Calculated properties

Compound & Space group & System & Functional & Remark & Result \\
\hline
orthorhombic FeB₄(010) surface & - & slab thickness = 7.9 Å & DFT-LDA & doubtful & near-Fermi-level density of states (DOS, window half-width ≈ 0.2 eV) 0.373 states/eV per atom \\
trigonal VWHfC₃(11-20) surface & P3m1, #156 & slab thickness = 9.4 Å & DFT (PBEsol) & - & near-Fermi-level density of states (DOS, window half-width ≈ 0.2 eV) 0.313 states/eV per atom \\
Fe & Fm-3m & (001) surface, 15.3 Å film & DFT (PBE) & doubtful & near-Fermi-level density of states (DOS, window half-width ≈ 0.2 eV) 1.859 states/eV per atom \\
CoAg2Sn2 & P-6m2 & (11-20) surface, 6.6 Å film & DFT (PBEsol) & - & near-Fermi-level density of states (DOS, window half-width ≈ 0.2 eV) 0.683 states/eV per atom \\
monoclinic W₃NbS₄Se₄ & Cm, #8 & nanosheet, thickness of 2 layers & rev-vdW-DF2 & - & near-Fermi-level density of states (DOS, window half-width ≈ 0.2 eV) 0.393 states/eV per atom \\
BiGa & - & thin film exposing the (110) face, ~13 Å thick, outermost Bi replaced by P & DFT (PBE) & doubtful & near-Fermi-level density of states (DOS, window half-width ≈ 0.2 eV) 0.127 states/eV per atom \\
ZrSeTe & P3m1 & - & r²SCAN+rVV10 & - & near-Fermi-level density of states (DOS, window half-width ≈ 0.2 eV) 0.094 states/eV per atom \\
trigonal Al₂SrSi₂ & P-3m1, #164 & - & DFT (PBEsol) & - & near-Fermi-level density of states (DOS, window half-width ≈ 0.2 eV) 0.146 states/eV per atom \\
tetragonal Al₂CuCo & P4/mmm, #123 & - & DFT-LDA & - & near-Fermi-level density of states (DOS, window half-width ≈ 0.2 eV) 0.500 states/eV per atom; average electron speed at the Fermi level 4.425 10⁵ m/s; largest local magnetic moment (spin contribution) 0.000 μB \\
TiTaAl4 & Amm2 & (010) surface, 3.9 Å film & DFT (PBEsol) & - & near-Fermi-level density of states (DOS, window half-width ≈ 0.2 eV) 0.690 states/eV per atom \\
tetragonal Zr₂HfN₃(001) surface & I4/mmm, #139 & slab thickness = 6.9 Å & WC & - & near-Fermi-level density of states (DOS, window half-width ≈ 0.2 eV) 0.328 states/eV per atom \\
monoclinic WNbSe₄ & Cm, #8 & nanosheet, thickness of 2 layers & DFT-LDA & - & near-Fermi-level density of states (DOS, window half-width ≈ 0.2 eV) 0.554 states/eV per atom \\
tetragonal VNb₂CN₂(001) surface & I4/mmm, #139 & slab thickness = 20.0 Å & PW91 & - & near-Fermi-level density of states (DOS, window half-width ≈ 0.2 eV) 0.550 states/eV per atom \\
Hf2Zr2C3N & R-3m & (11-20) surface, 6.5 Å film & r²SCAN+rVV10 & - & near-Fermi-level density of states (DOS, window half-width ≈ 0.2 eV) 0.305 states/eV per atom \\
hexagonal TiAs(11-20) surface & P6₃/mmc, #194 & slab thickness = 3.6 Å & DFT (PBE) & - & near-Fermi-level density of states (DOS, window half-width ≈ 0.2 eV) 0.745 states/eV per atom \\
monoclinic WNb(001) surface & P2₁/m, #11 & slab thickness = 10.6 Å & DFT (PBE) & - & near-Fermi-level density of states (DOS, window half-width ≈ 0.2 eV) 0.918 states/eV per atom \\
FeRu & - & thin film exposing the (110) face, ~8 Å thick, outermost Ru replaced by Os & DFT-LDA & - & near-Fermi-level density of states (DOS, window half-width ≈ 0.2 eV) 1.298 states/eV per atom; spin polarization P close to the Fermi level -17.93 %; largest local magnetic moment (spin contribution) 2.597 μB \\
orthorhombic FeCo(100) surface & Cmmm, #65 & slab thickness = 8.3 Å & DFT (PBEsol) & doubtful & near-Fermi-level density of states (DOS, window half-width ≈ 0.2 eV) 1.036 states/eV per atom \\
CuAl & P4/mmm & (110) surface, 4.1 Å film & RPBE+D3 & - & near-Fermi-level density of states (DOS, window half-width ≈ 0.2 eV) 0.404 states/eV per atom \\
tetragonal Mn₂As(001) surface & P4/nmm, #129 & slab thickness = 19.0 Å & r2SCAN meta-GGA & - & near-Fermi-level density of states (DOS, window half-width ≈ 0.2 eV) 0.590 states/eV per atom; spin polarization P close to the Fermi level -15.77 %; largest local magnetic moment (spin contribution) 3.898 μB \\
AlSb & - & thin film exposing the (100) face, ~14 Å thick, outermost Sb replaced by P & DFT (PBE) & doubtful & near-Fermi-level density of states (DOS, window half-width ≈ 0.2 eV) 0.548 states/eV per atom \\
TaMo & Cmmm & (100) surface, 6.4 Å film & DFT (PBE) & - & near-Fermi-level density of states (DOS, window half-width ≈ 0.2 eV) 1.748 states/eV per atom \\
CaSb₂ & - & thin film exposing the (010) face, ~9 Å thick, outermost Ca replaced by Cd & DFT (PBEsol) & doubtful & near-Fermi-level density of states (DOS, window half-width ≈ 0.2 eV) 0.460 states/eV per atom \\
orthorhombic Cu₄Pt(001) surface & Immm, #71 & slab thickness = 6.5 Å & r2SCAN meta-GGA & - & near-Fermi-level density of states (DOS, window half-width ≈ 0.2 eV) 0.417 states/eV per atom \\